Simulation summary

compound; case; functional; remark; result
interstitial O2 molecule in InGaZnO4 (amorphous); mean over near-void sites; hybrid DFT (HSE06); "a learned potential made the glass; not checked against measurements, and a related check on crystals missed"; effective U of the defect 0.37 eV
amorphous SiO2 with 4.1 OH/nm²; "band of the umbrella of CH3 bonded to N (mixed with the antisymmetric deformation of CH3 bonded to N; 4 modes per cell) at the reacting site before the step O-H* + O-Hf(NEtMe)3* → (O)2Hf(NEtMe)2* + HNEtMe (earlier: Hf(NEtMe)4 binds at O-H and loses NEtMe as HNEtMe), 1.5 nm² supercell"; DFT-PBEsol; "not checked against measurements; one small patch, and a learned potential made the glass"; out-of-plane IR intensity per cell 8.0 km/mol
clean ruthenium (0001) surface; "reaction HfCl4 → HfCl3* + Cl* at a full inhibitor layer of (dimethylamino)trimethylsilane (bound by SiMe3(NMe2) → SiC5H14N* + ½ H2; 1.9 per nm²), 1.57 nm² surface unit cell"; rev-vdW-DF2//r²SCAN+rVV10; "not checked against measurements; the inhibitors move aside, over an unknown barrier"; E(adsorbed products) − E(separated reactants) -1.33 eV